Task: estimate the ωB97X-D3(BJ) result for the gas-phase oxidative addition CoCl2 + CH4 → CoH(CH3)Cl2.
Answer: Co partial charge in the first reactant (Hirshfeld scheme) 0.44 e, reacting C-H bond distance in reactant 2 1.10 angstrom, second-reactant Mayer bond order for the C–H bond that undergoes reaction 1.00 and net atomic charge of C in the second reactant from Hirshfeld analysis -0.17 e